O₇P₂V (Fdd2, orthorhombic)
functional: r2SCAN+U
field gradient Vzz (V): 7.07 ×10²¹ V/m²
field gradient's asymmetry (V): 0.10
quadrupole coupling size (V): 8.89 MHz
highest NQR line (V): 1.90 MHz
field gradient Vzz (P): -6.13 ×10²¹ V/m²
field gradient's asymmetry (P): 0.79